Calculated properties

* gaseous Rh(iPr-amd)(C2H4)2, iPr-amd: N,N'-diisopropylacetamidinato: PBE0-D3(BJ) minimum Rh-N distance from the central atom to a ligand 2.085 Å, largest Rh-N separation between central Rh and a ligand N 2.090 Å, minimum Rh-C distance from the central atom to a ligand 2.104 Å, largest Rh-C separation between central Rh and a ligand C 2.120 Å, intrinsic atomic orbital (IAO) charge of the central Rh atom 0.64 e, Bader charge of the central Rh atom 0.65 e